Computed values

HfZr2Ni4As4 [Pm] by DFT-r2SCAN -> bulk modulus 146 GPa
Ag₃Pd₂Sc₃ [P-62m, hexagonal] by DFT-r2SCAN -> bulk modulus 97 GPa
Au₂SiTe₃ [Cc, monoclinic] by r²SCAN+rVV10 -> bulk modulus 31 GPa
AlRhCoZr [F-43m, cubic] by DFT-r2SCAN -> bulk modulus 173 GPa
CoFeCrSi [F-43m, cubic] by DFT-r2SCAN -> bulk modulus 249 GPa
AlBC [P-6m2, hexagonal] by DFT-r2SCAN -> bulk modulus 184 GPa
Hf2Pt2AlBi [I-42d] by DFT-r2SCAN -> bulk modulus 141 GPa
Ti2CuZn5 [I4/mmm] by DFT-r2SCAN -> bulk modulus 116 GPa